r2SCAN meta-GGA gives LaAu$_2$Zn$_5$ (space group Immm, No. 71) a bulk modulus B$_0$ of 91 GPa.
r2SCAN+rVV10 gives Ca2La2Sb2N (space group I4/mmm) a bulk modulus B$_0$ of 64 GPa.